Crystal; Theory; E_f [eV/atom]
chalcopyrite BeGeP2; r2SCAN+rVV10; -0.34